DFT results

- Mn-Ni compound Mn2Ni (space group No. 71), vacancy: Ni: two-component LDA integrated e⁺ probability for r ≤ 2 Å around V_Ni 75 %